Calculated properties

r2SCAN meta-GGA gives hexagonal YRh₃B₂ [P6/mmm] (r2SCAN lattice parameters and atomic positions) a Fermi velocity averaged over the Fermi surface of 6.22 ×10⁵ m/s. HSE06 on r2SCAN+rVV10 geometries predicts that ZB AlN containing 25% lanthanum (cation basis) (unstressed, disorder represented by a single Al₃₆La₁₂N₄₈ quasirandom cell) (remark: not checked against measurements) has an energy relative to the wurtzite phase of -113.7 meV per formula unit.